Holes in BC8 elemental silicon was studied in r²SCAN + spin-orbit coupling (remark: The undoped crystal's own electrons and holes change the coefficient by 10 μV/K or more up to 10²⁰ per cm³ at 300 K, up to 10²⁰ at 600 K and up to 10²⁰ at 900 K, and the second set's often at heavier doping and lower temperature too. Those values, of which some even have their sign reversed, hang on the overlap, and on giving electrons and holes the same relaxation time. r2SCAN can close a real gap. HSE06 gives these bands no gap), where its thermopower at 900 K for a doping level of 1e+18 cm⁻³ equals -17 μV/K, its thermopower at 900 K for a doping level of 1e+19 cm⁻³ equals -13 μV/K, its thermopower at 900 K for a doping level of 1e+20 cm⁻³ equals 33 μV/K and its thermopower at 900 K for a doping level of 1e+21 cm⁻³ equals 82 μV/K.

Ca5FSb3 (space group I4/mcm) (T = 600 K) was studied in r²SCAN+rVV10, where its κ_lat (a axis) equals 0.70 W/m-K, its lattice contribution to the b-axis thermal conductivity equals 0.70 W/m-K and its phonon thermal conductivity parallel to c equals 0.77 W/m-K.

CuIrNi2O6 (space group R3) (T = 300 K) was studied in r²SCAN+U, where its phonon frequency below which 50% of the heat is carried equals 69 cm^-1 and its phonon frequency below which 90% of the heat is carried equals 136 cm^-1.

CuLuS3Sr (space group Cmcm) was studied in r²SCAN + spin-orbit coupling, where its undoped electrical conductivity over relaxation time along the a axis at 900 K equals 0.00073 ×10¹⁸ per Ω m s, its σbb/τ at zero doping and T = 900 K equals 0.00029 ×10¹⁸ per Ω m s and its intrinsic electrical conductivity in the c direction divided by the relaxation time at 900 K equals 0.00032 ×10¹⁸ per Ω m s.

Within r²SCAN, dicalcium plumbide (space group Pnma) is found to have an electronic dielectric constant of 15.9, an ionic dielectric constant of 9.73, a refr. index of 3.98, a linear birefringence of 0.349, a normal-incidence reflectance below the band gap of 0.358 and an electronic part of the polarisability (αel) of 19.4 Å³ per formula unit.

Within r²SCAN + spin-orbit coupling, holes in In6Se7 (space group P21/m) (remark: The undoped crystal's own electrons and holes change the coefficient by 10 μV/K or more up to 10¹⁹ per cm³ at 300 K, up to 10¹⁹ at 600 K and up to 10²⁰ at 900 K, and the second set's often at heavier doping and lower temperature too. Those values, of which some even have their sign reversed, hang on the gap, and on giving electrons and holes the same relaxation time. r2SCAN usually makes a gap too narrow. HSE06 gives these bands a gap of 0.30 eV) is found to have a peak relaxation-time-normalized power factor at room temperature of 2.4 ×10¹⁰ W/(m K² s), a peak relaxation-time-normalized power factor at 600 K of 5.9 ×10¹⁰ W/(m K² s) and a peak relaxation-time-normalized power factor at 900 K of 7.7 ×10¹⁰ W/(m K² s).

Within r²SCAN, CoNiSi4 (space group P4/mmm) is found to have a theoretical energy band gap of 0.0 eV.

NiO4V (space group C2/m) was studied in r²SCAN+U, where its phonon contribution to the Helmholtz free energy (T = 50 K) equals 75 meV/atom, its phonon contribution to the Helmholtz free energy (T = 100 K) equals 74 meV/atom, its phonon contribution to the Helmholtz free energy (T = 200 K) equals 67 meV/atom, its phonon contribution to the Helmholtz free energy (T = 298 K) equals 53 meV/atom, its phonon contribution to the Helmholtz free energy (T = 600 K) equals -24 meV/atom and its phonon contribution to the Helmholtz free energy (T = 1000 K) equals -181 meV/atom.

Within r²SCAN + spin-orbit coupling, holes in ordered Cd0.8Zn0.2Se (space group R3m) (remark: The undoped crystal's own electrons and holes change the coefficient by 10 μV/K or more up to 10¹⁸ per cm³ at 900 K, and the second set's often at heavier doping and lower temperature too. Those values hang on the gap, and on giving electrons and holes the same relaxation time. r2SCAN usually makes a gap too narrow. HSE06 gives these bands a gap of 1.45 eV) is found to have a thermopower at 600 K for a doping level of 1e+18 cm⁻³ of 584 μV/K, a thermopower at 600 K for a doping level of 1e+19 cm⁻³ of 388 μV/K, a thermopower at 600 K for a doping level of 1e+20 cm⁻³ of 211 μV/K and a thermopower at 600 K for a doping level of 1e+21 cm⁻³ of 91 μV/K.

Holes in ScIr3B4 (space group P63/m) was studied in r²SCAN + spin-orbit coupling (remark: The undoped crystal's own electrons and holes change the coefficient by 10 μV/K or more up to 10²¹ per cm³ at 300 K, up to 10²¹ at 600 K and up to 10²¹ at 900 K, and the second set's often at heavier doping and lower temperature too. Those values hang on the overlap, and on giving electrons and holes the same relaxation time. r2SCAN can close a real gap. HSE06 gives these bands no gap), where its thermopower at room temperature for a doping level of 1e+18 cm⁻³ equals 27 μV/K, its thermopower at room temperature for a doping level of 1e+19 cm⁻³ equals 27 μV/K, its thermopower at room temperature for a doping level of 1e+20 cm⁻³ equals 25 μV/K and its thermopower at room temperature for a doping level of 1e+21 cm⁻³ equals 14 μV/K.

GeLaS3 (space group P21/c) was studied in r²SCAN, where its cV(298 K) equals 0.369 J/(g K).

Within HSE06 + spin-orbit coupling, electrons in AgGaGeSe4 (space group I-4) is found to have a thermopower at 600 K for a doping level of 1e+18 cm⁻³ of -379 μV/K, a thermopower at 600 K for a doping level of 1e+19 cm⁻³ of -194 μV/K and a thermopower at 600 K for a doping level of 1e+20 cm⁻³ of -91 μV/K.

Within r²SCAN+rVV10 and r²SCAN, NdRbSe2 (space group R-3m) is found to have a Fröhlich polaron constant α of conduction electrons of 2.08, an electron polaron binding energy of 50 meV, a m*_pol (electron) of 0.81 m_0, a hole Fröhlich parameter αh of 2.31, an Eb (hole polaron) of 55 meV and a polaron-renormalized hole effective mass of 1.1 m_0.

Electrons in HoSF (space group P4/nmm) was studied in r²SCAN + spin-orbit coupling, where its thermopower at room temperature for a doping level of 1e+18 cm⁻³ equals -385 μV/K, its thermopower at room temperature for a doping level of 1e+19 cm⁻³ equals -196 μV/K and its thermopower at room temperature for a doping level of 1e+20 cm⁻³ equals -60 μV/K.

Within HSE06 + spin-orbit coupling, electrons in MgP2Zn2 (space group P-3m1) is found to have a thermopower at 600 K for a doping level of 1e+18 cm⁻³ of -567 μV/K, a thermopower at 600 K for a doping level of 1e+19 cm⁻³ of -370 μV/K, a thermopower at 600 K for a doping level of 1e+20 cm⁻³ of -189 μV/K and a thermopower at 600 K for a doping level of 1e+21 cm⁻³ of -74 μV/K.

Within r²SCAN+rVV10, AgAs2Cs4Cu (space group C2/m) (T = 300 K) is found to have a 100 × F_cubic/F_harmonic at classical thermal displacements of 27, a 4ph percentage of the scattering rate of heat-carrying modes of 16 and a Wigner coherence term as a percentage of total κL of 17.

Within r²SCAN, FLaTe (space group P63/mmc) is found to have a La-projected ⟨ωph⟩ of 110 cm^-1, a Te-projected ⟨ωph⟩ of 97 cm^-1 and a F-projected ⟨ωph⟩ of 238 cm^-1.

Holes in AgNa2Sb (space group Cmcm) was studied in HSE06 + spin-orbit coupling, where its thermopower at 600 K for a doping level of 1e+18 cm⁻³ equals 576 μV/K, its thermopower at 600 K for a doping level of 1e+19 cm⁻³ equals 383 μV/K, its thermopower at 600 K for a doping level of 1e+20 cm⁻³ equals 223 μV/K and its thermopower at 600 K for a doping level of 1e+21 cm⁻³ equals 131 μV/K.

Electrons in copper diphosphide (space group P21/c) was studied in r²SCAN + spin-orbit coupling (remark: The undoped crystal's own electrons and holes change the coefficient by 10 μV/K or more up to 10¹⁸ per cm³ at 900 K, and the second set's often at heavier doping and lower temperature too. Those values hang on the gap, and on giving electrons and holes the same relaxation time. r2SCAN usually makes a gap too narrow. HSE06 gives these bands a gap of 1.52 eV), where its thermopower at room temperature for a doping level of 1e+18 cm⁻³ equals -545 μV/K, its thermopower at room temperature for a doping level of 1e+19 cm⁻³ equals -347 μV/K, its thermopower at room temperature for a doping level of 1e+20 cm⁻³ equals -158 μV/K and its thermopower at room temperature for a doping level of 1e+21 cm⁻³ equals -53 μV/K.

Within r²SCAN and r²SCAN+rVV10, CsMgCl3 (space group P63/mmc) is found to have an ε(0) of 6.

Within r²SCAN + spin-orbit coupling, electrons in AgBi4F13 (space group I-4) (remark: The electrons are so heavy that they may hop rather than move in bands, which the calculation assumes) is found to have a thermopower at 600 K for a doping level of 1e+18 cm⁻³ of -793 μV/K, a thermopower at 600 K for a doping level of 1e+19 cm⁻³ of -594 μV/K, a thermopower at 600 K for a doping level of 1e+20 cm⁻³ of -395 μV/K and a thermopower at 600 K for a doping level of 1e+21 cm⁻³ of -193 μV/K.

Within r²SCAN + spin-orbit coupling, electrons in CaH6IrNa (space group F-43m) is found to have a thermopower at 900 K for a doping level of 1e+18 cm⁻³ of -652 μV/K, a thermopower at 900 K for a doping level of 1e+19 cm⁻³ of -454 μV/K, a thermopower at 900 K for a doping level of 1e+20 cm⁻³ of -260 μV/K and a thermopower at 900 K for a doping level of 1e+21 cm⁻³ of -97 μV/K.

Within HSE06, CuGaAlO4 (space group P4122) is found to have an electronic dielectric constant of 3.74, a refr. index of 1.93, a linear birefringence of 0.090, a normal-incidence reflectance below the band gap of 0.101 and an electronic part of the polarisability (αel) of 7.78 Å³ per formula unit.

Al3CuPr (space group I4mm) was studied in r²SCAN, where its r.m.s. amplitude of thermal vibration of Pr along the c-axis at T = 298 K equals 0.080 angstrom, its u_rms of Pr perpendicular to c at 298 K equals 0.069 angstrom, its r.m.s. amplitude of thermal vibration of Cu along the c-axis at T = 298 K equals 0.085 angstrom, its u_rms of Cu perpendicular to c at 298 K equals 0.087 angstrom, its r.m.s. amplitude of thermal vibration of Al along the c-axis at T = 298 K equals 0.085 angstrom and its u_rms of Al perpendicular to c at 298 K equals 0.085 angstrom.